First-principles data

Formula, Space group, Case, Theory, Result
Sb2Te3 (antimony(III) telluride), -, sheet, PET-OMat-S (machine-learned potential), min. optical phonon freq. at Γ (imag. as negative) 44.56 cm^-1
hcp Pb, P63/mmc, -, PET-OMat-S (machine-learned potential), ΔE vs. FCC 8.99 meV/atom